ligand-exchange pathway from InCl$_{3}$ + AlI$_{3}$ to InCl$_{2}$I + AlClI$_{2}$ in the gas phase by ωB97X-D3(BJ) => length of the new indium–iodine bond in the first reaction product 2.58 Å, Mayer bond order of the new In-I bond in the first product 1.14, q_In (Hirshfeld, product 1) 0.58 e
the gas-phase protolysis In(CH3)3 + HI → In(CH3)2I + CH4 by ωB97X-D3(BJ) => length of the new indium–iodine bond in the first reaction product 2.66 Å, Mayer bond order of the new In-I bond in the first product 0.98, q_In (Hirshfeld, product 1) 0.56 e, H-C bond length in the second product (bond formed by the reaction) 1.10 Å, second-product Mayer bond order for the newly created H–C bond 1.00